Cu3AsCl3 (Pm)
functional: GAM
density of states within about 0.2 eV of the Fermi level: 0.152 states/eV per atom

Cu2WSe5 (C2/m)
functional: PBEsol
density of states within about 0.4 eV of the Fermi level: 0.460 states/eV per atom